Computed values

At the HISS level, V_O–2H complex near the interface of a-La2O3 on a-SiO2 (1.6 Å from interface 1 on the amorphous SiO2 side) (remark: one site in one model; a metastable level in HSE06; the passivant doesn't stay bonded at the defect; its depth differs with its charge; the same calculation in HSE06 missed its lab check) shows an E(+2/+1) − EV, with EV of amorphous La2O3 of 5.07 eV.